DFT results

crystal & space group & case & theory & result \\
\hline
CrSeS & #156 & lattice fixed to that of VSeS & DFT (LDA) & total magnetic moment per atom 0.5 Bohr magnetons per atom \\
Ga7AlTe3Se5 & #156 & at 4 gigapascals & rev-vdW-DF2 & calculated smallest valence-to-conduction band gap at the same k-point 0.483 eV \\
PtB & #166 & - & r2SCAN+rVV10 & calculated energy gap 0.0 eV \\
YLu2Sc3Pd6 & #71 & -1% [001] uniaxial strain & HISS & calculated energy gap 0.0 eV \\